| formula | symmetry | functional | density [g/cm³] | energy above competing phases [meV/atom] | cohesive energy [eV/atom] | states at Fermi level [per eV per atom] |
|---|---|---|---|---|---|---|
| orthorhombic Fe<sub>3</sub>Ir<sub>13</sub> | Amm2 | r²SCAN | 19.90 | 29 | 6.73 | 0.80 |